Computed values

| Compound | Space group | System | Method | Remark | Result |
|---|---|---|---|---|---|
| bare Cu(111) | - | reaction [C2H3O2]* + Ta(NMe2)5 → NMe2* + [C2H3O2]Ta(NMe2)4* (Ta(NMe2)5 = pentakis(dimethylamido)tantalum) at a full inhibitor layer of acetic acid (bound by AcOH → C2H3O2* + ½ H2; 6.7 per nm²), less one molecule per cell,, 1.48 nm² cell | rev-vdW-DF2//r²SCAN+rVV10 | not checked against measurements; a surface atom is drawn up, over an unknown barrier; from a constrained structure, not a true saddle; the constraint may raise the top | transition-state level, with the zero of energy at the separated reactants 1.14 eV; reaction barrier from the adsorbed state 1.79 eV |
| HCN/Ir(111) | - | - | rev-vdW-DF2 | - | minimum adsorbate–surface C–Ir distance 2.03 Å; minimum adsorbate–surface N–Ir distance 2.01 Å; intra-adsorbate C–H bond length 1.10 Å; intra-adsorbate C–N bond length 1.34 Å |
| rutile-structured TiO$_{2}$ with Ti-site co-substitution of 4 Sc and 4 Ta per 8-f.u. supercell | - | lowest-energy arrangement identified, zero stress, space group P$\bar{4}$21m | DD-PBE0 on r²SCAN+rVV10 geometries | not checked against measurements | calculated band gap 4.94 eV |
| monoclinic (P21/c) HfO$_{2}$ with Gd on 12.5% and Ce on 6.25% of cation sites and compensating vacancies on 3.12% of O sites | - | fully relaxed Hf$_{26}$Gd$_{4}$Ce$_{2}$O$_{62}$ supercell, one special quasi-random structure | DFT (LDA) | not checked against measurements; 4f levels left out | calculated band gap (counting any defect levels) 1.92 eV |
| ZnSrSi | P6$_{3}$/mmc | geometry optimized at the r²SCAN level | PBEsol + Boltzmann transport with a constant mean free path | the same calculation in r2SCAN missed its lab check; the mean Hall coefficient's sign depends on the scattering that is assumed; may not be converged; so anisotropic that a polycrystal's value can lie far from the mean | normal Hall coefficient at 295 K (low field along a, negative for n-type conduction) -15.4 ×10⁻¹⁰ m³/C; low-field ordinary Hall coeff. (295 K, B ∥ c, n-type negative) 3.29 ×10⁻¹⁰ m³/C; orientation-averaged normal Hall coefficient at 295 K (low field, negative for n-type conduction) -9.14 ×10⁻¹⁰ m³/C |
| AbA BcB CbC BcB polytype of 4-layer WSe$_{2}$ | - | registry given bottom first, anions in caps | DFT (LDA) | not checked against measurements | calculated band gap 0.99 eV |
| Al adatom on the Al/Ni-terminated (110) surface of CsCl-type NiAl | - | unreconstructed surface | DFT-r2SCAN | not checked against measurements | effective formation energy (stoichiometric bulk reference, 300 °C) 1.26 eV |
| the gas-phase addition MoO2I2 + NH3 → Mo(NH2O)(OH)I2 | - | - | transition-state theory with Eckart tunneling on ωB97M-V//ωB97X-D3(BJ) | not checked against measurements; part of the path wasn't followed, so the barrier may be higher; needs a change of spin, so may be far slower; may be far slower at low pressure | log10 of the per-collision reaction efficiency for the triplet channel at 100 °C in the high-pressure limit -41.5; log10 of the per-collision reaction efficiency for the triplet channel at 200 °C in the high-pressure limit -33.7; log10 of the per-collision reaction efficiency for the triplet channel at 300 °C in the high-pressure limit -28.6; log10 of the per-collision reaction efficiency for the triplet channel at 400 °C in the high-pressure limit -25.0 |
| InGaZnO$_{4}$ (amorphous) | - | O atom (bonded to 1 In, 1 Ga and 2 Zn; 3.05 Å from the defect) at interstitial H (charge -1; as H on metal; nearest metals Zn at 1.6 Å, In at 1.9 Å, Zn at 2.6 Å, Ga at 3.0 Å and In at 3.3 Å) | DFT-r2SCAN | not checked against measurements; a learned potential made the glass; usually not the lowest form at this charge; without the cell's charged background, about 0.2 eV higher per unit of positive charge; with the core hole its sign may differ | O 1s BE shift (initial state only) vs. mean O BE of the defect-free film 0.27 eV; initial-state ΔBE(O 1s) vs. the same atom without the defect 0.01 eV |
| Cl-terminated Si(100)-(2×1), one Cl per surface dimer atom | - | reaction Cl* + B2H6 → H* + B2H5Cl, 10 Pa gas pressure, 1.18 nm² cell | transition-state theory on optB88-vdW//r²SCAN+rVV10 | not checked against measurements | log10 of the desorption rate constant of the gaseous product in s⁻¹ at 250 °C 12.8 |
| amorphous Ga2O3 | - | Ga atom (bonded to 4 O; 3.28 Å from the defect) at an O vacancy holding one H (charge -1; as H on metal; the missing O was bonded to 3 Ga; nearest metals Ga at 1.1 Å, Ga at 1.6 Å, Ga at 2.5 Å, Ga at 3.1 Å and Ga at 3.4 Å) | LAK on r²SCAN geometries | such values missed their lab check; a learned potential made the glass; metals trap two of the electrons, and in HSE06 such forms are almost never as stable as charge +1 | ⁷¹Ga C_Q 23.1 MHz |
| GeSi3 | P-4m2 | interstitial P, an ordered alloy | DFT-r2SCAN | may be far off, from a poor partition | phosphorus Bader net charge at a total defect charge of +1 -1.25 e; phosphorus Bader net charge at a total defect charge of 0 -1.38 e; phosphorus Bader net charge at a total defect charge of -1 -1.50 e |
| thermal ALD of Rh on Rh(211) from [RhCl(CO)2]2, then Al(CH3)3 | - | doses: 10 Pa for 2 s then 100 Pa for 10 s, with 5 s purges | a mean-field microkinetic model on optB88-vdW//rev-vdW-DF2 (worse than guessing on published processes) | this model missed its lab check; every site acts as a step edge in the model; the model has no sink for the precursor's carbon, so any that stays limits growth; saturation is unsure, as dense layers rebuild the surface; no growth of Rh, with solid C favoured; that may be false, as this functional puts deposition too far uphill | net growth per cycle (GPC) of Rh at 100 °C 0.00 atoms/nm²; net growth per cycle (GPC) of Rh at 200 °C 0.00 atoms/nm²; net growth per cycle (GPC) of Rh at 300 °C 0.00 atoms/nm²; net growth per cycle (GPC) of Rh at 400 °C 0.00 atoms/nm² |
| hydroxylated monoclinic HfO2(-111), with 2.3 terminal OH and 2.3 bridging OH per nm² | - | C atom (in C9H21HfO3; bonded to H, O and 2 C; one of 3 alike) of the adsorbed product of the step O-H* + Hf(OiPr)4 → O-Hf(OiPr)3* + iPrOH, coverage 0.76 per nm² | PBEsol ΔSCF on r²SCAN+rVV10 geometries | its lab check passed, but had no case like this; the product may have lower forms | C 1s binding energy (referenced to the vacuum level of the adsorbate-free surface, calibrated to one measured line) 291.84 eV |
| dissociative electron ionisation of an isolated SnCl$_{3}$(OCH$_{2}$CF$_{3}$) molecule giving neutral SnCl$_{2}$(OCH$_{2}$CF$_{3}$), Cl⁺ and 2 outgoing electrons | - | - | ωB97M-V//ωB97X-D3(BJ) | not checked against measurements | minimum energy thermochemically required for the reaction at 0 K 16.53 eV |
| reaction TiF4* + Al* → TiF3* + AlF* on Al-terminated γ-TiAl(110) | - | - | harmonic transition-state theory on rev-vdW-DF2 | this method missed its lab check on barriers; the saddle is only one stage's, and another may be higher; DFT didn't follow the whole path | log10 of the forward rate constant in s⁻¹ at 200 °C, per site at unit coverages 8.6; log10 of the forward rate constant in s⁻¹ at 300 °C, per site at unit coverages 9.4; log10 of the forward rate constant in s⁻¹ at 400 °C, per site at unit coverages 9.9; common logarithm of the rate constant of the back reaction in s⁻¹ per site, at 300 °C and unit coverages 8.8 |
| bare W(110) versus amorphous HfO2 with 6.7 OH per nm² | - | initial uptake of tetrakis(dimethylamido)hafnium after the inhibitor trimethylamine (100 Pa; a full layer wherever it stays), precursor at 10 Pa | transition-state theory on optB88-vdW//r²SCAN+rVV10 (no better than guessing on published processes) | r2SCAN+rVV10 missed its lab check on sticking probabilities; first steps on ideal surfaces, not a film's selectivity; one patch of a glass that a learned potential made; this approach missed its lab check on selectivity; uptake on W(110) may be too high | base-10 logarithm of the uptake rate on W(110) relative to HfO$_{2}$ at 150 °C -12.7; base-10 logarithm of the uptake rate on W(110) relative to HfO$_{2}$ at 250 °C -12.3; base-10 logarithm of the uptake rate on W(110) relative to HfO$_{2}$ at 350 °C -12.0 |
| gas-phase reaction GeCpMe3 → GeCpMe2 + Me | - | - | ωB97M-V//PBE0-D3(BJ) | - | reaction enthalpy for bond cleavage at 298 K 333.8 kJ/mol; ΔG$_{rxn}$ at 298 K and 1 bar 284 kJ/mol; ΔG$_{rxn}$ at 500 K and 1 bar 249 kJ/mol; ΔG$_{rxn}$ at 700 K and 1 bar 215 kJ/mol |
| electron-impact dissociative attachment of BCl$_{3}$(OH$_{2}$) gas forming BCl$_{2}$(OH$_{2}$) and Cl⁻ | - | - | ωB97M-V//ωB97X-D3(BJ) | not checked against measurements | minimum energy thermochemically required for the reaction at 0 K 1.49 eV |
| the gas-phase dissociative ionization e⁻ + Si(CH2tBu)F3 → Si(CH2tBu)F2 + F⁺ + 2 e⁻ | - | - | ωB97M-V//ωB97X-D3(BJ) | not checked against measurements | minimum energy thermochemically required for the reaction at 0 K 24.48 eV |
| amorphous phase of In-Ga-Zn-O with 1:3:6 cation stoichiometry | - | Zn atom (bonded to 4 O and 1 H; to 4 O without the defect; 1.77 Å from the defect) at interstitial H (charge -1; as H on metal; nearest metals Ga at 1.7 Å, Zn at 1.8 Å, Ga at 2.2 Å, Ga at 2.6 Å and In at 3.5 Å) | LAK on r²SCAN geometries | such values missed their lab check; a learned potential made the glass; usually not the lowest form at this charge | ⁶⁷Zn quadrupolar coupling constant C_Q 23.5 MHz |
| adsorbate-free (111) surface of CoSi$_{2}$ with Si/Co/Si as its top three atomic layers | - | Xe atom (no bond to the surface) of reacted XeF2 (split into Xe (with no bond to the surface) and 2 × F (on Si)), coverage 0.91 × 10¹⁴ cm⁻² | r²SCAN ΔSCF on r²SCAN+rVV10 geometries | not checked against measurements; other products may be lower | Xe 3d5/2 binding energy shift relative to Xe bonded to 2 F in gas-phase XeF$_{2}$, with the work function of the adsorbate-free surface added -4.65 eV; initial-state Xe 3d5/2 CLS vs Xe bonded to 2 F in XeF$_{2}$(g), after adding Φ of the adsorbate-free surface -3.13 eV; screening contribution ΔE$_{scr}$ to the Xe 3d5/2 XPS shift from Xe with 2 F nearest neighbours in XeF$_{2}$ vapour, after adding the surface's pre-adsorption work function -1.52 eV |
| CoCp2 adsorbed on bare Co(0001) | - | adsorbed as the whole molecule, 1.19 per square nanometre | r²SCAN+rVV10 | this method missed its lab check; partly dissociated, with a bond stretched by over 18%; at best metastable, as a reacted form is lower in r2SCAN+rVV10 | adsorption energy E$_{ads}$ (negative = exothermic) -1.93 eV |
| polar Pca2₁ phase of HfO$_{2}$ with 6.25 cat.% Sr and compensating vacancies on 3.12% of O sites, the Sr filling adjacent cation planes perpendicular to b in turn | - | stress-free Hf$_{30}$Sr$_{2}$O$_{62}$ supercell, uniform ferroelectric switching through the tetragonal phase | DFT-PBEsol | the same calculation in r2SCAN+rVV10 missed its lab check; the tetragonal structure is no minimum here, so the path may pass by others; real films switch at far lower fields | homogeneous-switching coercive field from the path's steepest slope, forward 17.1 MV/cm; E$_{c}$,int from the path's maximum slope, backward direction 10.8 MV/cm |
| the gas-phase dissociative ionization e⁻ + SiH3(NHMe) → SiH2(NHMe) + H⁺ + 2 e⁻ | - | - | PBE0-D3(BJ)//ωB97X-D3(BJ) | not checked against measurements | minimum energy thermochemically required for the reaction at 0 K 17.24 eV |
| zircon-type HfSiO$_{4}$ | - | vacant silicon site, q = -3, S = 1/2, approximate Cs symmetry | DD-PBE0 on HSE06 geometries | this charge is never the stable one | combined contribution of all hafnium atoms to the net spin magnetisation -0.01 electrons; combined contribution of all oxygen atoms to the net spin magnetisation 1.00 electrons; combined contribution of all silicon atoms to the net spin magnetisation 0.01 electrons |
| PtSi | Pnma | jump of one host Pt atom into a neighboring Pt vacancy, 2.9 Å jump with fractional vector 0.01, -0.5, -0.38 | RPBE | not checked against measurements; the crystal distorts easily, so it may depend on the cell | saddle-point energy relative to the initial state 1.49 eV |
| amorphous-phase AlF$_{3}$ | - | reaction Al* + F* + Al(CH3)3(g) → Al(CH3)* + AlF(CH3)2(g) at a top Al atom (originally bonded to 5 F), 1.39 nm² slab cell | HSE06-D3(BJ)//r²SCAN+rVV10 | not checked against measurements; one site of one small amorphous model | reaction energy of ligand uptake -0.24 eV |
| bare W(110) | - | reaction EtOH → C2H5O* + H* (by C-H scission; EtOH = ethanol), 1.13 nm² cell, gas at 10 Pa | transition-state theory on r²SCAN+rVV10 | this method missed its lab check on sticking probabilities; with estimated vibrations | log10 A (s⁻¹), reaction from the adsorbed state, 250 °C 12.6; log10(k/s⁻¹) from the adsorbed state at 250 °C 7.7 |
| zinc blende InP | - | iron on the indium site, 1×10^20 uncharged defects per cm³, each with 5 unpaired electrons | HSE06 (partly with r²SCAN force constants) + T-matrix and Boltzmann transport | the same calculation in r2SCAN missed its lab check; leaves out scattering by the defect's spin or reorientation | κ$_{L}$ reduction at 300 K 43 %; excess thermal resistivity at 300 K 11 m K/kW |
| Al$_{0.25}$Ga$_{0.75}$N(0001)–Al$_{2}$O$_{3}$ interface structure | - | Ga atom (bonded to 4 N at 1.95 to 1.96 Å; 6.0 Å into the Al0.25Ga0.75N from the interface at the Ga face (0001) of Al0.25Ga0.75N) in a stack | PBEsol ΔSCF on HSE06 geometries | atoms' shifts narrowly missed their lab check; one small model of the interface; the glass has partly ordered | Ga 2p core-level shift with respect to the mean binding energy in the Al$_{0.25}$Ga$_{0.75}$N interior 0.00 eV; gallium 2p binding energy shift excluding final-state effects, measured from the average line inside the Al$_{0.25}$Ga$_{0.75}$N 0.00 eV; core-hole screening contribution to the Ga 2p shift with respect to the average line in the interior of the Al$_{0.25}$Ga$_{0.75}$N 0.00 eV |
| bare Mo(110) versus amorphous Ta2O5 with 4.7 OH per nm² | - | initial uptake of MoCl5 after the inhibitor butylphosphonic acid (100 Pa; a full layer wherever it stays), precursor at 10 Pa | transition-state theory on optB88-vdW//r²SCAN+rVV10 (no better than guessing on published processes) | r2SCAN+rVV10 missed its lab check on sticking probabilities; first steps on ideal surfaces, not a film's selectivity; one patch of a glass that a learned potential made; the limits are for a further step that takes 1 s or no time; the slab has a lower form; this approach missed its lab check on selectivity; uptake on Ta2O5 may be too high | lower limit of the common logarithm of the Mo(110)-to-Ta$_{2}$O$_{5}$ uptake-rate ratio at 250 °C -18.8; upper limit of log10 of the uptake rate on Mo(110) over that on Ta$_{2}$O$_{5}$ at 250 °C 20.0 |